DFT results

clean 2×1-reconstructed Ge(001) surface, band of the Ge-H stretch of GeH bonded to three Ge (one mode per cell) at the reacting site after the step Si2H6(g) → Si2H5* + H* (at neighbouring atoms of two dimers in one row (bare Ge and bare Ge)), lateral cell size 2.6 nm² by rev-vdW-DF2 (remark: not checked against measurements; the product may have lower forms) -> IR band intensity per simulation cell (electric field along the surface normal) 20 km/mol
the reaction WOCl4* + H* → WOCl3* + HCl* on Si-terminated tetragonal WSi2(112) by harmonic transition-state theory on rev-vdW-DF2 (remark: this method missed its lab check on barriers; the surface itself rearranges; the saddle is only one stage's, and another may be higher; a lower path, on which other bonds change too, may exist; the barrier may be far too high, as the path may not begin at the reactant's lowest pose; DFT didn't follow the whole path) -> log10 k_b (s⁻¹ per site, unit coverages) at 300 °C 0.4
wurtzite Al0.75Sc0.25N with La on 16.7% of the cation sites, (0001) film at +1% biaxial strain, one quasi-random Al28Sc12La8N48 cell by r2SCAN+rVV10 (remark: this method missed its lab check) -> ε_∞ perpendicular to c 5.69, ε_∞,∥ 5.80
monoclinic HfO2 in P21/c, interstitial Co, net spin 0 μB at charge -1 and 1 μB at charge -2 by HISS (remark: a lower electronic state was found; one charge is never the lowest (negative U); one vibration describes it poorly; such values missed their lab check) -> dimensionless Huang–Rhys coupling constant S for the defect relaxing in charge state -1 from its charge -2 geometry 74, effective phonon energy ħΩ in charge state -1, along the -1/-2 configuration coordinate 39 meV, effective phonon energy ħΩ in charge state -2, along the -1/-2 configuration coordinate 26 meV